First-principles data

Within ωB97M-V/SMD//B3LYP-D4, the aqueous cleavage of the Si-Si bond of Si(SiH3)(OH)2-SiH3 (a cluster model of silicon) by NH3 (3 further explicit waters, etchant at 1 mol/L, an alternative to the lowest path found, associative path) (remark: this method missed its lab check) is found to have a Δ‡G at 25 °C (greatest increase from the reactants or any preceding local minimum) of 92.6 kJ mol⁻¹.

Within r²SCAN-D4/SMD//B3LYP-D4, the reaction of the SiGe model cluster SiH<sub>2</sub>(GeH<sub>3</sub>)-GeH<sub>3</sub> with HF<sub>2</sub>⁻ and NH<sub>4</sub>⁺ in water that breaks the Si–Ge bond (3 extra explicit H2O, [preassociated etchant] = 1 M, associative mechanism) (remark: this method missed its lab check; rough, as its top isn't a saddle; ωB97M-V's barriers for Ge and SiGe are far above those from measured etch rates) is found to have a Δ‡G at 25 °C (greatest increase from the reactants or any preceding local minimum) of 86.7 kJ mol⁻¹ and a log10 k (Eyring, per bond, k in s⁻¹, 25 °C, 1 M preassociated etchant) of -2.4.

the aqueous cleavage of the Zn-O bond of Zn(OH)(H2O)2-OGa(OH)2(H2O) (a cluster model of an oxide of In, Ga, Zn or Sn, such as IGZO or ITO) by HF with H3O⁺ (3 extra explicit H2O, [preassociated etchant] = 1 M, via initial coordination of the entering group to the metal) was studied in ωB97M-V/C-PCM//B3LYP-D4 (remark: this method missed its lab check; the metal has fewer neighbors than in many solids, so may react far more easily than its film; the metal may hold too few waters; ωB97M-V's barriers on metals are below measured ones; forms with a further bridge, which can be much lower, were left out), where its Δ‡G at 25 °C (greatest increase from the reactants or any preceding local minimum) equals 29.1 kJ mol⁻¹ and its log10 k (Eyring, per bond, k in s⁻¹, 25 °C, 1 M preassociated etchant) equals 7.7.

the attack of OH⁻ on Si(CH<sub>2</sub>SiH<sub>3</sub>)(OH)<sub>2</sub>-CH<sub>2</sub>SiH<sub>3</sub> (a cluster representing SiC or SiCO) with Si–C cleavage in water (3 additional explicit water molecules, 1 M etchant, associative mechanism) was studied in ωB97M-V/C-PCM//B3LYP-D4 (remark: this method missed its lab check), where its Δ‡G at 25 °C (greatest increase from the reactants or any preceding local minimum) equals 99.3 kJ mol⁻¹ and its base-10 logarithm of the per-bond Eyring rate in s⁻¹ at 25 °C and an etchant concentration of 1 mol L⁻¹ equals -4.6.

Within ωB97M-V/SMD//B3LYP-D4, the aqueous GeH(GeH<sub>3</sub>)(OH)-H + OH⁻ reaction (Ge–H scission in a cluster model of Ge) (3 additional explicit H₂O, etchant at 1 mol L⁻¹, alternative pathway (associative) rather than the lowest found) (remark: this method missed its lab check; ωB97M-V's barriers for Ge and SiGe are far above those from measured etch rates) is found to have a Δ‡G at 25 °C (greatest increase from the reactants or any preceding local minimum) of 113.2 kJ mol⁻¹.

Within LC-ωPBE-D3(BJ)/SMD//B3LYP-D4, the aqueous cleavage of the Si-H bond of Si(BH3⁻)(SiH3)(OH)-H (a cluster model of silicon with boron) by OH⁻ (3 additional explicit water molecules, 1 M etchant, associative mechanism) (remark: this method missed its lab check; continuum solvation is poor at so high a charge) is found to have a Δ‡G at 25 °C (greatest increase from the reactants or any preceding local minimum) of 85.1 kJ mol⁻¹ and a base-10 logarithm of the per-bond Eyring rate in s⁻¹ at 25 °C and an etchant concentration of 1 mol L⁻¹ of -2.1.

the aqueous GeH(GeH<sub>3</sub>)<sub>2</sub>-H + HF<sub>2</sub>⁻ reaction (Ge–H scission in a cluster model of Ge) (no further explicit waters, etchant at 1 mol/L, direct path with no adduct) was studied in ωB97M-V/C-PCM//B3LYP-D4 (remark: this method missed its lab check; with so few waters the separated reactants lie too high, so the etchant seems too reactive; ωB97M-V's barriers for Ge and SiGe are far above those from measured etch rates), where its Δ‡G at 25 °C (greatest increase from the reactants or any preceding local minimum) equals 125.6 kJ mol⁻¹ and its base-10 logarithm of the per-bond Eyring rate in s⁻¹ at 25 °C and an etchant concentration of 1 mol L⁻¹ equals -9.2.

HCl-induced splitting of Si(OH)F<sub>2</sub>-OSiH<sub>3</sub> (SiO<sub>2</sub> model cluster) at its Si–O bond under aqueous conditions (reactants plus 3 explicit H2O, preformed etchant complex conc. 1 M, associative mechanism, alt. to lowest path found) was studied in ωB97M-V/SMD//B3LYP-D4 (remark: this method missed its lab check), where its Δ‡G at 25 °C (greatest increase from the reactants or any preceding local minimum) equals 82.7 kJ mol⁻¹.

Within PBE0-D3(BJ)/SMD//B3LYP-D4, Si–O bond cleavage in Si(OH)<sub>3</sub>-OSiH<sub>3</sub> (a cluster model of SiO<sub>2</sub>) by H<sub>3</sub>PO<sub>4</sub> together with H<sub>3</sub>O⁺ in aqueous solution (3 extra explicit H2O, [preassociated etchant] = 1 M, associative mechanism) (remark: this method missed its lab check; a lower path may exist) is found to have a Δ‡G at 25 °C (greatest increase from the reactants or any preceding local minimum) of 66.8 kJ mol⁻¹ and a log10 k (Eyring, per bond, k in s⁻¹, 25 °C, 1 M preassociated etchant) of 1.1.

the aqueous cleavage of the Si-O bond of Si(OSi(OH)3)2F-OSi(OH)3 (a cluster model of SiO2) by acid hydrolysis with H3O⁺ (3 additional explicit H₂O, etchant at 1 mol L⁻¹, alternative pathway (associative) rather than the lowest found) was studied in LC-ωPBE-D3(BJ)/SMD//B3LYP-D4 (remark: this method missed its lab check; probably too high, as the hydronium must stay beside the bond), where its Δ‡G at 25 °C (greatest increase from the reactants or any preceding local minimum) equals 93.1 kJ mol⁻¹.

the aqueous cleavage of the Si-N bond of Si(CH3)(OH)2-NHSiH3 (a cluster model of SiCN) by HF with H3O⁺ (3 further explicit waters, etchant at 1 mol/L, its parts already together, associative path) was studied in r²SCAN-D4/SMD//B3LYP-D4 (remark: this method missed its lab check; ωB97M-V's Si-N barriers are far below those from measured etch rates), where its Δ‡G at 25 °C (greatest increase from the reactants or any preceding local minimum) equals 23.2 kJ mol⁻¹ and its log10 k (Eyring, per bond, k in s⁻¹, 25 °C, 1 M preassociated etchant) equals 8.7.

the aqueous cleavage of the Si-O bond of SiF2-O in the ring SiF2O(SiH2O)4 (a cluster model of SiO2) by OH⁻ (3 additional explicit water molecules, 1 M etchant, associative mechanism) was studied in ωB97M-V/C-PCM//B3LYP-D4 (remark: this method missed its lab check), where its Δ‡G at 25 °C (greatest increase from the reactants or any preceding local minimum) equals 59.1 kJ mol⁻¹ and its base-10 logarithm of the per-bond Eyring rate in s⁻¹ at 25 °C and an etchant concentration of 1 mol L⁻¹ equals 2.4.

Within ωB97M-V/C-PCM//B3LYP-D4, the Ge(GeH<sub>3</sub>)<sub>2</sub>(OH)-GeH<sub>3</sub> + CH3COOOH reaction (aqueous Ge-Ge oxidation, cluster model of Ge) (one-step oxidation, [etchant] = 1 M, 3 extra explicit H2O) (remark: this method missed its lab check; B3LYP-D4 and ωB97M-V disagree, so the saddle may be misplaced; probably too high, as this functional overestimates saddles with a long O-O bond; ωB97M-V's barriers for Ge and SiGe are far above those from measured etch rates) is found to have a Δ‡G at 25 °C (greatest increase from the reactants or any preceding local minimum) of 135.3 kJ mol⁻¹ and a base-10 logarithm of the per-bond Eyring rate in s⁻¹ at 25 °C and an etchant concentration of 1 mol L⁻¹ of -10.9.

Within ωB97M-V/C-PCM//B3LYP-D4, the aqueous cleavage of the Si-O bond of Si(OH)2-O in the ring Si(OH)2O(SiH2O) (a cluster model of strained SiO2) by water (3 further explicit waters, in pure water, associative path) (remark: this method missed its lab check) is found to have a Δ‡G at 25 °C (greatest increase from the reactants or any preceding local minimum) of 43.4 kJ mol⁻¹ and a log10 of the per-bond transition state theory rate in s⁻¹ at 25 °C in pure H2O of 5.2.

neutral aqueous hydrolysis of Si(GeH<sub>3</sub>)<sub>3</sub>–GeH<sub>3</sub> (a cluster mimicking SiGe) at the Si–Ge bond (+3 explicit H2O, pure H2O, associative, not the lowest path found) was studied in ωB97M-V/SMD//B3LYP-D4 (remark: this method missed its lab check; ωB97M-V's barriers for Ge and SiGe are far above those from measured etch rates), where its Δ‡G at 25 °C (greatest increase from the reactants or any preceding local minimum) equals 143.9 kJ mol⁻¹.

the wet-etch step in which aqueous OH⁻ breaks the Ga-As bond of the GaAs cluster model Ga(OH)<sub>2</sub>(H<sub>2</sub>O)-AsH<sub>2</sub> (reactants plus 4 explicit H2O, etchant conc. 1 M, hydrolysis route) was studied in ωB97M-V/C-PCM//B3LYP-D4 (remark: this method missed its lab check; rough, as its top isn't a saddle; the metal has fewer neighbors than in many solids, so may react far more easily than its film; the metal may hold too few waters; ωB97M-V's barriers on metals are below measured ones), where its Δ‡G at 25 °C (greatest increase from the reactants or any preceding local minimum) equals 82.2 kJ mol⁻¹ and its base-10 logarithm of the per-bond Eyring rate in s⁻¹ at 25 °C and an etchant concentration of 1 mol L⁻¹ equals -1.6.